Task: estimate the r2SCAN+rVV10 result for an inhibitor layer of p-toluidine (bound by toluidine → C7H8N* + ½ H2) on bare Mo(110) surface (1.54 nm² cell, 0.7 molecules per nm²).
Answer: mean d(C-Mo) of the bonds to the surface 2.45 Å, mean d(N-Mo) of the bonds to the surface 2.27 Å, average total Bader charge of the largest chemisorbed fragment of a molecule -1.23 e and shift in the slab cell's dipole moment on inhibitor coverage, relative to the uninhibited surface (positive end towards vacuum counted as positive) 0.82 e Å